Task: estimate the r²SCAN+D3(BJ) result for Be2Zn2Se3Te (Pmm2) (remark: doubtful).
Answer: m$_{h}$* (harmonic average over directions) 0.438 m₀

Q: What does DFT (LDA) give for a two-dimensional structure of tungsten disulphide (P6$_{3}$/mmc, hexagonal) (3-layer)?
A: The m$_{h}$* (harmonic average over directions) is 0.689 m₀.

Q: What does DFT-r2SCAN give for Ge1 Hf1 O8 Si1 Sn1 (I$\bar{4}$m2, tetragonal) (remark: doubtful)?
A: The m$_{h}$* (harmonic average over directions) is 1.696 m₀.

Q: What does vdW-DF2 give for InGa2Al2P5 (R3m)?
A: The m$_{h}$* (harmonic average over directions) is 0.317 m₀.

Task: estimate the RPBE result for Al3 As2 Ga3 Sb4 (C222, orthorhombic).
Answer: m$_{h}$* (harmonic average over directions) 0.140 m₀

Q: What does DFT-PBE give for C3 Li2 N3 Na1 O3 (Cm, monoclinic) (remark: doubtful)?
A: The m$_{h}$* (harmonic average over directions) is 2.514 m₀.

Task: estimate the DFT-r2SCAN result for N4 Nb1 O2 Sc2 Ta1 (Amm2, orthorhombic) (remark: doubtful).
Answer: m$_{h}$* (harmonic average over directions) 0.596 m₀

Task: estimate the DFT-PBEsol result for Ba1 Cs1 I3 (Pnma, orthorhombic) (remark: doubtful: a label or description may not fit the structure that was computed).
Answer: m$_{h}$* (harmonic average over directions) 1.013 m₀

Q: What does DFT-PBE give for Al6 Ga3 In2 P12 Sc1 (P1, triclinic)?
A: The m$_{h}$* (harmonic average over directions) is 0.462 m₀.

Q: What does r²SCAN+rVV10 give for a sheet of 2H-WSSe (P63mc) (3 layers)?
A: The m$_{h}$* (harmonic average over directions) is 0.959 m₀.

Q: What does DFT-r2SCAN give for Ag2 Al1 In1 O16 W4 (P2, monoclinic) (remark: doubtful)?
A: The m$_{h}$* (harmonic average over directions) is 5.065 m₀.

Q: What does PBE+U give for Ba2SrHfTi2O9 (Cmmm) (remark: doubtful)?
A: The m$_{h}$* (harmonic average over directions) is 1.256 m₀.

Task: estimate the DFT-PBEsol result for GaAl2P2As (Cm).
Answer: m$_{h}$* (harmonic average over directions) 0.260 m₀, polycrystalline shear modulus in the Voigt-Reuss-Hill approximation 45.38 GPa, modulus of elasticity (Hill average) 114.7 GPa, polycrystalline Poisson's ratio ν (Hill average) 0.264, estimated Vickers hardness (empirical correlation) 6.853 GPa and polycrystalline longitudinal sound velocity 6.438 km s⁻¹

Q: What does PBE+D3(BJ) give for a sheet of Hf2ZrTi2S10 (C2) (2 layers)?
A: The m$_{h}$* (harmonic average over directions) is 0.217 m₀.

Q: What does rev-vdW-DF2 give for a sheet of SnHfO3 (R-3) (1 layer)?
A: The m$_{h}$* (harmonic average over directions) is 1.639 m₀.

Task: estimate the DFT-r2SCAN result for La1 O8 Ta2 Y1 (P1, triclinic).
Answer: m$_{h}$* (harmonic average over directions) 2.071 m₀

Task: estimate the r²SCAN+D3(BJ) result for In2Ga2Te2SeS (Cm).
Answer: m$_{h}$* (harmonic average over directions) 0.258 m₀ and alloy formation enthalpy from the Cm parent compounds In$_{4}$Te$_{2}$SeS and Ga$_{4}$Te$_{2}$SeS 9.300 meV per atom

Task: estimate the DFT-PBEsol result for S2 Te3 Zn5 (R3m, rhombohedral).
Answer: m$_{h}$* (harmonic average over directions) 0.198 m₀

Task: estimate the DFT-PBEsol result for bismuth niobate (I4$_{1}$/amd, tetragonal).
Answer: m$_{h}$* (harmonic average over directions) 0.635 m₀, polycrystalline shear modulus in the Voigt-Reuss-Hill approximation 33.89 GPa, modulus of elasticity (Hill average) 93.07 GPa, single-crystal elastic constant C11 206.0 GPa, single-crystal elastic constant C12 56.39 GPa and single-crystal elastic constant C13 86.38 GPa

Task: estimate the DFT-PBEsol result for C1 Ca1 O2 Sc2 (I4/mmm, tetragonal) (remark: doubtful).
Answer: m$_{h}$* (harmonic average over directions) 0.402 m₀

Task: estimate the DFT-PBEsol result for a sheet of Hf3S5Se (R3) (2 layers).
Answer: m$_{h}$* (harmonic average over directions) 0.238 m₀

Task: estimate the PBEsol+D3(BJ) result for 4H-cadmium(II) iodide.
Answer: m$_{h}$* (harmonic average over directions) 0.721 m₀

Task: estimate the rev-vdW-DF2 result for a two-dimensional structure of Ge2 S1 Se1 (P2$_{1}$/m, monoclinic) (1-layer) (remark: doubtful).
Answer: m$_{h}$* (harmonic average over directions) 0.286 m₀

Task: estimate the DFT-r2SCAN result for As1 Cd1 K4 P1 (R3m, rhombohedral).
Answer: m$_{h}$* (harmonic average over directions) 2.164 m₀, polycrystalline shear modulus in the Voigt-Reuss-Hill approximation 8.24 GPa, modulus of elasticity (Hill average) 21.25 GPa, alloy formation enthalpy from the R$\bar{3}$m parent compounds K$_{4}$CdP$_{2}$ and K$_{4}$CdAs$_{2}$ 0.872 meV per atom, polycrystalline Poisson's ratio ν (Hill average) 0.290 and polycrystalline longitudinal sound velocity 3.418 km s⁻¹

Q: What does DFT-r2SCAN give for Cs2 Pd2 Pt1 Se4 (Fmmm, orthorhombic) (remark: doubtful)?
A: The m$_{h}$* (harmonic average over directions) is 2.840 m₀.

Task: estimate the BLYP result for Li2NbBiO6 (R-3).
Answer: m$_{h}$* (harmonic average over directions) 2.161 m₀

Q: What does PBE+D4 give for Li3 P1 S1 Se3 (Cm, monoclinic)?
A: The m$_{h}$* (harmonic average over directions) is 0.961 m₀ and the alloy formation enthalpy from the I$\bar{4}$2m parent compounds Li$_{3}$PS$_{4}$ and Li$_{3}$PSe$_{4}$ is 1.029 meV per atom.

Task: estimate the DFT-PBE result for spinel hafnium(IV) nitride.
Answer: m$_{h}$* (harmonic average over directions) 0.652 m₀

Task: estimate the DFT (LDA) result for InAl3As3Sb (Cm).
Answer: m$_{h}$* (harmonic average over directions) 0.158 m₀

Q: What does DFT-PBE give for Al5 As3 P1 Sb1 (R3m, rhombohedral)?
A: The m$_{h}$* (harmonic average over directions) is 0.289 m₀.

Task: estimate the PBE+D4 result for GaS (R-3m).
Answer: m$_{h}$* (harmonic average over directions) 0.387 m₀

Task: estimate the DFT-PBEsol result for Cd8 S7 Se1 Te4 Zn4 (P1, triclinic).
Answer: m$_{h}$* (harmonic average over directions) 0.265 m₀ and alloy formation enthalpy from the Cm parent compounds Cd$_{2}$ZnSe$_{2}$Te and Cd$_{2}$ZnS$_{2}$Te -3.133 meV per atom